compound; symmetry; system; method; minimum Sn–N interatomic distance in charge state +1 [angstrom]; distance of the Sn atom from the lattice site, charge +1 [angstrom]; minimum Sn–N interatomic distance in charge state 0 [angstrom]; distance of the Sn atom from the lattice site, charge 0 [angstrom]; minimum Sn–N interatomic distance in charge state -1 [angstrom]; distance of the Sn atom from the lattice site, charge -1 [angstrom]
Al7BN8; Cm; Sn on Al's site, an ordered alloy, on the 4b site with 4 N neighbours at a mean 1.90 Å; HSE06 hybrid DFT; 2.00; 0.03; 2.05; 0.19; 2.10; 0.31